First-principles data

Crystal & Symmetry & System & Theory & Density of states within about 0.4 eV of the Fermi energy [states/eV per atom] \\
\hline
ordered RuCl₂.₅I₀.₅ & Amm2 & point defect Pt_Ru, 1-in-8 replacement & rev-vdW-DF2 & 0.633 \\
Sn$_2$Mg$_6$Sr & P4/mmm, tetragonal & neutral strontium vacancy defect, periodic cell with 36 atoms & HSE06 & 0.289 \\
Hf6ZrN7 & C2/m & - & HSE06 & 0.268 \\
Al$_3$PdRh$_2$ & P4/mmm, tetragonal & substitutional nickel impurity at the palladium site, site fraction 1/4 & LAK & 0.349 \\